Computed values

crystal, space group, method, result
LaPbO2Br, "Cmcm, #63", DFT (r2SCAN), enthalpy of formation -2.47 eV atom⁻¹
NbSe2S2, "P-1, #2", r2SCAN+rVV10, maximum eigenvalue of the hole effective-mass tensor 5.52 m_0; VB1–VB2 splitting at the VBM 1.56 eV; smallest splitting between the lowest and next conduction bands near the conduction band minimum 0.58 eV; smallest separation ΔE_min to the next band for near-edge hole states 1.20 eV; absolute CBM offset between spin channels 0.00 eV; splitting between the spin-up and spin-down valence band maxima 0.00 eV
NOCl, Pnma, HSE06+D3, enthalpy of formation 0.04 eV atom⁻¹
strontium gallate (SrGa2O4), "Pnma, #62", "r2SCAN, averaged at 300 K", mean hole effective mass mh* 4.28 m_0